Calculations on a neutral Te-on-Ge antisite in alpha-GeTe (R3m) (under -1.6% of biaxial strain in the (0001) plane, 32-atom cell) with DFT (PBEsol) yield an average displacement of first-nearest-neighbor atoms away from the defect site of 0.122 angstrom and a maximum host-atom displacement Δr<sub>max</sub> of 0.200 angstrom.